Simulation summary

Formula; System; Functional; Remark; Result
extra nickel atom in fluorosilicate glass (SiOF) with F content of 7%; 0 charge state, average over supercells; r2SCAN; the glass is a bond-switching model; "Bader charge of Ni (at the transition state of migration) 0.20 e; net spin moment (at the transition state of migration) 0.0 μB; distance from Ni to its nearest atom (at the transition state of migration) 1.87 Å; strain energy of the glass (at the transition state of migration) 1.16 eV"
nickel interstitial in amorphous Al3O3N; +1 charge state, average over supercells; r2SCAN; a learned potential made the glass; "Bader charge of Ni (at the start of migration) 0.53 e; net spin moment (at the start of migration) 1 μB; distance from Ni to its nearest atom (at the start of migration) 1.94 Å; strain energy of the glass (at the start of migration) 0.79 eV"